Calculated properties

Q: What does r²SCAN give for the (010) surface plane of orthorhombic LaNi (Cmcm) (La termination above Ni)?
A: The isotropic surface stress f (tensile positive) is 1.2 N/m.

Q: What does r²SCAN give for the (110) surface plane of cubic GaV$_4$Se$_8$ (Se termination above Se and V)?
A: The isotropic surface stress f (tensile positive) is -0.1 N/m.